Computed values

Crystal, Space group, System, Functional, Result, experiment
Li₃Fe₂(P₂O₇)₂, "P1, #1", -, HSE06, ΔE_f -2.30 eV per atom, -
Nb₂N₃, "P-4m2, #115", -, r2SCAN, theoretical band gap 0.00 eV, -
CaCuO₂, "Cmmm, #65", -, HSE06, theoretical band gap 2.91 eV, CaCuO2 (P4/mmm): band gap 1.5 eV
Hf₃Mn₂GaN, "Fd-3m, #227", "double counting: fixed, bands: r2scan, kelvin: 600", "r²SCAN+DMFT at 600 K with a fixed double counting, paramagnetic", PM-state E_gap (DMFT) 0.0 eV; local magnetic moment at long times in dynamical mean-field theory 1.70 μ_B; DMFT instantaneous local magnetic moment 2.6 μ_B, -
ScAlO3, Cmcm, -, r2SCAN, ΔE_f -3.51 eV per atom, -
AgTa₂Te₄, "C2/m, #12", treated as non-magnetic, r²SCAN+rVV10, ρ_calc 8.93 g/cm3; energy of cohesion 4.60 eV per atom; density of states at the Fermi level 0.313 per eV per atom, -
Ca₂RuO₅, "P-1, #2", -, r2SCAN, atomic volume 12.4 Å³/atom, -
Cd₃BeTe₄, "Cmc2₁, #36", -, HSE06, ΔE_f -0.53 eV per atom, -
ZrMo2O5, Pm-3n, -, r2SCAN, magnetic moment 0.00 μB per atom, -
Cu₂ZnNiO₅, "P-1, #2", -, r²SCAN+U, largest site-resolved magnetic moment 1.44 μ_B; net magnetization 0.00 T; magnitude of the spin polarization at the Fermi level 0.00 %, -
SrCaCrTiO6, Pc, -, r²SCAN+U, modulus of rigidity 104 GPa; Young's modulus (Y) 263 GPa, -
CuNi₄O₅, "C2/m, #12", -, r²SCAN+U, atomic volume 9.2 Å³/atom, -
silver sesquioxide, "Fdd2, #43", -, r2SCAN, ρ_calc 7.00 g/cm3; energy of cohesion 2.90 eV per atom, density 7.084 g/cm³
Ti₂Zn₃Sn, "Pmmm, #47", -, r2SCAN, magnetic moment 0.00 μB per atom, -
Ba₃Pb₄Ge₂(10-13) surface, "P-3m1, #164", -, r2SCAN, surface energy 0.50 J/m^2, -
Mo3Fe3CH2, Fd-3m, -, r2SCAN, magnetic moment 0.85 μB per atom, -